Simulation summary

isolated neutral Y–Ba diatomic system, collision: head-on, energy: CM frame, electronic state: lowest found by scalar-relativistic PBE0 (remark: not checked against measurements) -> minimum approach distance at an energy of 1 eV 2.393 Å, minimum approach distance at an energy of 3 eV 2.185 Å, minimum approach distance at an energy of 10 eV 1.896 Å, minimum approach distance at an energy of 30 eV 1.607 Å, minimum approach distance at an energy of 100 eV 1.274 Å, minimum approach distance at an energy of 300 eV 0.977 Å
isolated neutral Rh–Pt diatomic system, collision: head-on, energy: CM frame, electronic state: lowest found by scalar-relativistic Hartree-Fock (remark: not checked against measurements) -> minimum approach distance at an energy of 300 eV 0.968 Å, minimum approach distance at an energy of 1000 eV 0.737 Å, minimum approach distance at an energy of 3000 eV 0.542 Å
an isolated pair of neutral Mn and Ag atoms, lowest electronic state found, head-on collision, by centre-of-mass energy by scalar-relativistic ωB97M-V (remark: not checked against measurements) -> minimum approach distance at an energy of 1 eV 2.025 Å, minimum approach distance at an energy of 3 eV 1.860 Å, minimum approach distance at an energy of 10 eV 1.613 Å, minimum approach distance at an energy of 30 eV 1.353 Å, minimum approach distance at an energy of 100 eV 1.058 Å, minimum approach distance at an energy of 300 eV 0.819 Å
isolated neutral Be–Sr diatomic system, collision: head-on, energy: CM frame, electronic state: lowest found by scalar-relativistic MP2 (remark: not checked against measurements) -> minimum approach distance at an energy of 30 eV 1.098 Å, minimum approach distance at an energy of 100 eV 0.789 Å, minimum approach distance at an energy of 300 eV 0.543 Å, minimum approach distance at an energy of 1000 eV 0.3442 Å, minimum approach distance at an energy of 3000 eV 0.201 Å
isolated neutral Fe–Sb diatomic system, collision: head-on, energy: CM frame, electronic state: lowest found by scalar-relativistic LDA (remark: not checked against measurements) -> minimum approach distance at an energy of 1000 eV 0.615 Å, minimum approach distance at an energy of 3000 eV 0.4412 Å
isolated neutral Fe–As diatomic system, collision: head-on, energy: CM frame, electronic state: lowest found by scalar-relativistic CCSD(T) (remark: not checked against measurements) -> minimum approach distance at an energy of 1 eV 1.783 Å, minimum approach distance at an energy of 3 eV 1.666 Å, minimum approach distance at an energy of 10 eV 1.474 Å, minimum approach distance at an energy of 30 eV 1.258 Å, minimum approach distance at an energy of 300 eV 0.783 Å, minimum approach distance at an energy of 1000 eV 0.550 Å
isolated neutral Hf–W diatomic system, collision: head-on, energy: CM frame, electronic state: lowest found by scalar-relativistic ωB97M-V (remark: not checked against measurements) -> minimum approach distance at an energy of 300 eV 0.970 Å, minimum approach distance at an energy of 1000 eV 0.751 Å, minimum approach distance at an energy of 3000 eV 0.573 Å
an isolated pair of neutral Ti and Xe atoms, lowest electronic state found, head-on collision, by centre-of-mass energy by scalar-relativistic ωB97M-V (remark: not checked against measurements) -> minimum approach distance at an energy of 1000 eV 0.615 Å, minimum approach distance at an energy of 3000 eV 0.4304 Å